orthorhombic La2Br4ICl [Amm2], at 1 GPa by r2SCAN => lattice constant a 9.289 Å, lattice constant b 4.277 Å, lattice constant c 12.66 Å, density 5.016 g/cm³, mean distance to the nearest neighbour 3.026 Å, shortest distance from Cl to its first shell of neighbours 2.834 Å
K2TlVSe4 [I-42m], at 1 GPa by PBEsol (remark: doubtful) => mean electronic relative permittivity 7.302, long-wavelength refractive index (mean over directions) 2.702